[r2SCAN] SiVZr (#129), (101) face, terminated by a half layer of Si over V: surface energy = 2.64 J/m²
[HSE06] Sr2ZnN2 (I4/mmm), C on N's site: transition level above valence band (+1/0) = 0.42 eV, transition level below conduction band (+1/0) = 1.25 eV, transition level above valence band (0/-1) = 1.05 eV, transition level below conduction band (0/-1) = 0.63 eV